Compound; Symmetry; Case; Method; Remark; Result
BaSrZr2O6; P4/mmm; P4/mmm configuration, 33% heteroatomic pairs; PBE; doubtful: the cells may differ in a second way, such as a distortion that only some of them made, so their differences needn't come from the stated change; "crystal density 5.621 g/cc; mean distance to the closest neighbouring atom 2.267 Å"
ZrSn2S6; C2/m; (001) in-plane biaxial strain of -2.25%; SevenNet-0+D3(BJ) (machine-learned potential); -; "elastic strain energy 9.591 meV per atom; avg. in-plane stress (+ = tension) -3.183 GPa"